gas-phase dissociative electron attachment e⁻ + GaMe2(iPr) → GaMe2 + iPr⁻ by CCSD(T)//ωB97X-D3(BJ) (remark: not checked against measurements) → 0 K thermochemical limit for the reaction 3.15 eV